First-principles data

HSE06 on r2SCAN geometries predicts that an In atom (bonded to 5 O; 3.39 Å from the defect) at an O vacancy holding two H (charge +2; as one H on metal and a hydroxyl; the missing O was bonded to 2 Ga and 2 Zn; nearest metals Ga at 1.8 Å, Ga at 1.9 Å, Zn at 2.6 Å, Zn at 3.4 Å and Zn at 3.6 Å) in a-InGaZnO4 at a low density of 5.24 g/cm³ (remark: such values missed their lab check, which had only other elements; a learned potential made the glass; includes a lasting rearrangement of the glass) has a nuclear quadrupole interaction constant C_Q(¹¹⁵In) of -263 MHz. r2SCAN+rVV10 predicts that the band of the bend of CH bonded to two C and Hf (mixed with the Si-O stretch of OH bonded to Si; the 5th highest in wavenumber of 6 such; 2 modes per cell) at the reacting site after the step O-H* + HfCp(NMe2)3 → O-Hf(C5H5)(NMe2)2* + HNMe2 on hydroxylated (101) face of α-cristobalite SiO2 with 4.9 OH nm⁻² present as single silanols (1.6 nm² supercell) (remark: such values missed their lab check in r2SCAN+rVV10; the product may have lower forms) has a min. harmonic freq. in the band of 907 cm-1 and a maximum harmonic wavenumber among the band's modes of 911 cm-1.